Calculated properties

* initially clean wurtzite ZnO(10-10) surface after adsorption of 0.7 HBr molecules per nm², surface unit cell of 1.34 nm²: r2SCAN+rVV10 (remark: from a provisional projection) average ICOHP of the Br-Zn bonds for added Br coordinated to 2 Zn -1.58 eV, mean BO(Br–Zn) by ICOBI, added Br bonded to 2 Zn 0.28